Calculated properties

Q: What does DFT-PBEsol give for a (001) film of Au2Al (about 11 Å thick)?
A: The cell length a is 2.984 angstrom, the cell parameter along the b axis is 2.984 angstrom and the average distance from each atom to its closest neighbor is 2.654 angstrom.

Q: What does DFT (r2SCAN) give for Zn-site Ag in Sc4ZrZn in P4/mmm, No. 123 (1 out of 4)?
A: The cell length a is 3.258 angstrom, the unit-cell parameter c is 12.87 angstrom, the average bond length at the dopant site (8 nearest neighbors) is 2.902 angstrom and the change in average atomic volume is 0.587 %.

Task: estimate the DFT (r2SCAN) result for AgInSeTe in R3m.
Answer: cell length a 4.483 angstrom and unit-cell parameter c 21.60 angstrom

Q: What does DFT (r2SCAN) give for KInF3 in R-3, No. 148?
A: The cell length a is 6.536 angstrom, the unit-cell parameter c is 14.98 angstrom, the ρ_calc is 3.793 g cm⁻³, the average distance from each atom to its closest neighbor is 2.255 angstrom and the average nearest-neighbor distance around K (CN = 6) is 2.739 angstrom.